First-principles data

| Formula | Space group | Case | Method | Remark | Result |
|---|---|---|---|---|---|
| tetragonal CaAu$_2$Ge$_2$ | I4/mmm | neutral H interstitial, 25 atoms per supercell, pure elements as reference | PET-OMAD-S (machine-learned potential) | - | E$_f$ 0.5 eV |
| trigonal TiMoTe$_4$ | P$\bar{3}$m1 | Bi-on-Te substitution (site 1 of 4), 1 of 24 replaced | r2SCAN+rVV10 | - | electronic density of states near the Fermi level (within about 0.4 eV) 0.381 states/eV per atom |
| orthorhombic PtAu | Cmmm | (100) slab, 8.3 Å thick layer | DFT-LDA | doubtful | electronic density of states near the Fermi level (within about 0.2 eV) 0.978 states/eV per atom |
| tetragonal Sn$_3$Ge$_2$ | I$\bar{4}$m2 | neutral native Sn interstitial, 30 atoms per supercell | DFT-LDA | - | electronic density of states near the Fermi level (within about 0.4 eV) 0.154 states/eV per atom |
| tetragonal Hf$_3$Ti$_2$N$_5$ | I4/mmm | (001) slab, 11.0 Å thick layer | mBEEF | - | work function Φ 2.2 eV |
| trigonal AuInSb | P3m1 | neutral vacancy on the Au sublattice, 27 atoms per supercell | DFT (r2SCAN) | - | mean radial displacement of the defect's first coordination shell (positive outward) 0.025 Å; maximum host-atom displacement 0.582 Å |
| rhombohedral Pd$_{12}$CuSn$_6$ | R$\bar{3}$ | neutral N interstitial, 38 atoms per supercell, pure elements as reference | hybrid DFT (HSE06) | doubtful: it includes the strain energy of another functional's geometry | E$_f$ 2.8 eV |
| orthorhombic Ta$_3$NbV$_6$Si$_6$ | Amm2 | W-on-Ta substitution (next to 5 Si, 2 Ta and 8 V), 1 of 6 replaced | BEEF-vdW | - | electronic density of states near the Fermi level (within about 0.4 eV) 0.738 states/eV per atom |